amorphous In-Ga mixed oxide with a molar In-to-Ga ratio of 3:1, In atom (bonded to 5 O at 2.12 to 2.20 Å), defect-free, melt-quenched sample 5
functional: LAK on r2SCAN geometries
remark: such values missed their lab check, which had only other elements; a learned potential made the glass
¹¹⁵In quadrupolar coupling constant C_Q: 247 MHz